Zr2TaNbGe2 in Immm; r²SCAN; second-order elastic constant C44: 81.9 GPa; second-order elastic constant C55: 82.9 GPa; second-order elastic constant C66: 146 GPa